Computed values

[hybrid DFT (HSE06)] Au1 Cs3 Se2 (space group R-3c, rhombohedral): heat of formation = -1.08 eV/atom
[DFT-PBE] SrCO3 (space group R32): heat of formation = -2.26 eV/atom [experimental value: SrCO3 (Pnma): formation enthalpy -1220.1 kJ/mol, or -2.5291 eV/atom (298 K)]
[DFT (r2SCAN)] Hg2 La1 (space group P6/mmm, hexagonal): heat of formation = -0.58 eV/atom
[r2SCAN+U+rVV10] I6 Li1 Mn1 Ti1 (space group P312, trigonal): heat of formation = -0.93 eV/atom
[DFT (r2SCAN)] Mn1 S1 Se1 (space group Pmn21, orthorhombic): heat of formation = -0.63 eV/atom
[r2SCAN+rVV10] Li5SCl3 (space group P3m1): heat of formation = -1.88 eV/atom
[r2SCAN+rVV10] FeO(OH) (space group R3m): heat of formation = -1.42 eV/atom [experimental value: Fe2O3(H2O) (phase not stated): formation enthalpy -267.2 kcal/mol (298 K)]
[DFT (r2SCAN)] Hg2Pd3TiSe6 (space group P-3m1): heat of formation = -0.57 eV/atom